Q: What does PBEsol+U give for the lead iron niobium oxide Pb2FeNbO6 in Pmm2, #25 (antiferromagnetic order between adjacent (100) planes)?
A: The magnetic moment is 0.00 μB per atom.

Q: What does LDA give for CaClMoS2 in I-4m2, #119 (-1.5% [100] uniaxial strain)?
A: The c-axis length is 15.63 Å, the crystallographic density Dx is 3.459 g/cm3, the mean nearest-neighbour (NN) spacing is 2.430 Å, the minimum first-shell distance around S is 2.255 Å, the longest S–neighbour distance in the first coordination sphere is 2.263 Å and the mean transverse strain ε_trans is 0.449 %.